zircon-type hafnium(IV) silicate, manganese interstitial (Mnᵢ) by DFT-r2SCAN → Bader charge on Mn for defect charge state q = -2 0.01 e, Bader charge on Mn for defect charge state q = -3 -0.21 e
MgO:Be (rock salt, 2 Be_Mg in 16 f.u.), one quasi-random cell, (001) film clamped to the lattice of NbN, space group P1, pseudocubic axes a ≤ b by r²SCAN+rVV10 (remark: this method missed its lab check; r2SCAN+rVV10 missed a lab check of how strain shifts anatase's soft mode) → proportion of the ionic dielectric response along a arising from the soft phonon 0.10
Si₂Cl₆* dissociation to SiCl₂SiCl₃* and Cl* on the Co/Si-terminated CoSi(100) surface at a preadsorbed CO coverage of 3.4 nm⁻², lateral cell area: 1.17 nm² by harmonic transition-state theory on r²SCAN+rVV10//rev-vdW-DF2 (remark: the same calculation in rev-vdW-DF2 missed its lab check on clean surfaces' barriers; any barrier to entering the layer is left out; the slab's lower magnetic state isn't used; may be too fast, as any rise to the separated fragments isn't counted) → log10 of the reactive uptake coefficient at 300 °C, excluding site blocking by the layer 0.0
amorphous gallium zinc oxide with an atomic Ga:Zn ratio of 5:1, Ga atom (bonded to 5 O; 3.57 Å from the defect) at interstitial H (charge -1; as H on metal; nearest metals Ga at 1.5 Å, Zn at 2.1 Å, Ga at 2.5 Å, Ga at 2.8 Å and Ga at 2.9 Å) by HSE06 on r²SCAN geometries (remark: such values missed their lab check; a learned potential made the glass; usually not the lowest form at this charge) → ⁷¹Ga quadrupole coupling constant (C_Q) -18.1 MHz